First-principles data

DFT (PBEsol) run on Cr₂AlC [R3m, No. 160] finished: density of states within about 0.4 eV of the Fermi energy = 0.864 states/eV per atom
DFT (PBEsol) run on Sn2SiGe5C2 [Cm] finished: density of states within about 0.4 eV of the Fermi energy = 0.156 states/eV per atom, excess enthalpy over a mechanical mixture of Cm SnSi₃C and Cm SnGe₃C = 23.34 meV/atom
hybrid DFT (HSE06) run on Ag₃Al [C2/c, No. 15], neutral antisite aluminum on the silver sublattice (next to 9 Ag and 3 Al), 32 atoms/cell finished: density of states within about 0.4 eV of the Fermi energy = 0.229 states/eV per atom
DFT (r2SCAN) run on Mg2Pd3Si [R-3m], neutral Si vacancy, 24-atom cell finished: density of states within about 0.4 eV of the Fermi energy = 0.323 states/eV per atom
mTASK run on Hf₆CN₅ [R-3, No. 148], arsenic incorporated on the nitrogen sublattice (site 1 of 3), site fraction 1/20 finished: density of states within about 0.4 eV of the Fermi energy = 0.182 states/eV per atom
DFT (r2SCAN) run on MoCo2Ni [I-4m2], V substituting for Mo, 1 in 9 (remark: doubtful) finished: density of states within about 0.4 eV of the Fermi energy = 0.751 states/eV per atom, spin polarization near the Fermi level = -9.21 %, net μ_spin per cell = 20.8 Bohr magnetons, highest spin magnetic moment among all atomic sites = 1.457 Bohr magnetons
DFT (PBEsol) run on Ba₂IrAgC [P4/mmm, No. 123], neutral antisite iridium on the silver sublattice, 30 atoms/cell finished: density of states within about 0.4 eV of the Fermi energy = 0.393 states/eV per atom
r2SCAN+SOC run on Ca₂Ni₄ZnP₃ [C222, No. 21], selenium incorporated on the phosphorus sublattice (5-fold site), site fraction 1/9 finished: density of states within about 0.4 eV of the Fermi energy = 0.485 states/eV per atom
HSE12s run on Sn₃Ge₇Si₂ [C2, No. 5], neutral germanium-site vacancy (site 6 of 6), 36 atoms/cell finished: density of states within about 0.4 eV of the Fermi energy = 0.154 states/eV per atom
hybrid DFT (HSE06) run on Sr₂Pd [Pnma, No. 62], (001) face, 14.5-Å-thick slab finished: density of states within about 0.4 eV of the Fermi energy = 0.497 states/eV per atom
DFT (PBEsol) run on TaMo₂RuGe₈ [Pm, No. 6], neutral germanium-site vacancy (site 4 of 8), 24 atoms/cell finished: density of states within about 0.4 eV of the Fermi energy = 0.436 states/eV per atom
vdW-DF3-opt1 run on La₃Rh₂In₃ [P-62m, No. 189] finished: density of states within about 0.4 eV of the Fermi energy = 0.728 states/eV per atom
vdW-DF3-opt1 run on B2 PdCu finished: density of states within about 0.4 eV of the Fermi energy = 1.142 states/eV per atom
rMS-RPBEl run on Cu₄Sn [P4/nbm, No. 125] finished: density of states within about 0.4 eV of the Fermi energy = 0.303 states/eV per atom
GAM run on Ru₂Co₃Al₅ [P4/mmm, No. 123], neutral cobalt-site vacancy (14-fold site), 40 atoms/cell finished: density of states within about 0.4 eV of the Fermi energy = 0.622 states/eV per atom
r2SCAN+D3(BJ)-ATM run on Zr₄SiC₂ [P2₁/m, No. 11], neutral zirconium-site vacancy (16-fold site), 28 atoms/cell finished: density of states within about 0.4 eV of the Fermi energy = 0.474 states/eV per atom
r2SCAN+rVV10+SOC run on AuCu3In [C2/c], Pb substituting for In, 1 in 6 finished: density of states within about 0.4 eV of the Fermi energy = 0.274 states/eV per atom
hybrid DFT (HSE06) run on Y₇Pt₃ [P6₃mc, No. 186] finished: density of states within about 0.4 eV of the Fermi energy = 1.167 states/eV per atom
hybrid DFT (HSE06) run on Zr3W3Al2C4 [P-3m1], neutral Al-on-C antisite (site 1 of 2), 48-atom cell finished: density of states within about 0.4 eV of the Fermi energy = 0.294 states/eV per atom
hybrid DFT (HSE06) run on Hf4CoP [P4/mcc] finished: density of states within about 0.4 eV of the Fermi energy = 0.644 states/eV per atom
v2-sregTM run on Ta₂CN [P-6m2, No. 187], neutral native nitrogen interstitial, 32 atoms/cell finished: density of states within about 0.4 eV of the Fermi energy = 0.313 states/eV per atom
DFT-LDA run on Ga3AlN2As2 [P3m1], Se substituting for As (next to 1 Al and 3 Ga), 1 in 8 finished: density of states within about 0.4 eV of the Fermi energy = 0.120 states/eV per atom
AM05 run on Sc₃CAs [Cmcm, No. 63], lanthanum incorporated on the scandium sublattice (14-fold site), La doping level: 16.7% finished: density of states within about 0.4 eV of the Fermi energy = 0.805 states/eV per atom
r2SCAN+SOC run on Hf3TaRu2 [P4/mmm], W substituting for Hf (13-fold site), 1 in 12 finished: density of states within about 0.4 eV of the Fermi energy = 0.568 states/eV per atom
SOGGA run on TiCu2Al [P4mm], neutral Al vacancy (site 1 of 3), 48-atom cell finished: density of states within about 0.4 eV of the Fermi energy = 0.494 states/eV per atom
r2SCAN+SOC run on LaAu₅Ga₂Sn [P4/mmm, No. 123], neutral tin-site vacancy, 36 atoms/cell finished: density of states within about 0.4 eV of the Fermi energy = 0.368 states/eV per atom
hybrid DFT (HSE06) run on Si₅C [P-4m2, No. 115], germanium incorporated on the carbon sublattice, site fraction 1/8 finished: density of states within about 0.4 eV of the Fermi energy = 0.014 states/eV per atom
hybrid DFT (HSE06) run on YFe₂GeP [I4mm, No. 107], neutral antisite germanium on the phosphorus sublattice, 25 atoms/cell (remark: doubtful: the average over energy may be far from the value at the Fermi level itself, and can even change the other way) finished: density of states within about 0.4 eV of the Fermi energy = 0.389 states/eV per atom
hybrid DFT (HSE06) run on Cr₄SnSe₈ [F-43m, No. 216], neutral chromium-site vacancy, 26 atoms/cell finished: density of states within about 0.4 eV of the Fermi energy = 0.107 states/eV per atom, spin polarization near the Fermi level = 71.54 %, net μ_spin per cell = 17.93 Bohr magnetons, highest spin magnetic moment among all atomic sites = 3.104 Bohr magnetons
PBEsol+SOC run on NaCl-type AmP finished: density of states within about 0.4 eV of the Fermi energy = 1.809 states/eV per atom, highest spin magnetic moment among all atomic sites = 5.629 Bohr magnetons, magnitude of the largest atomic orbital magnetic moment = 1.158 Bohr magnetons
hybrid DFT (HSE06) run on SrPdAgSi₂ [I-4m2, No. 119], lanthanum incorporated on the strontium sublattice, site fraction 1/5 finished: density of states within about 0.4 eV of the Fermi energy = 0.331 states/eV per atom
OFR2 run on TiCuNi₄ [R3m, No. 160] finished: density of states within about 0.4 eV of the Fermi energy = 1.088 states/eV per atom, excess enthalpy over a mechanical mixture of F-43m TiCu₅ and F-43m TiNi₅ = 4.382 meV/atom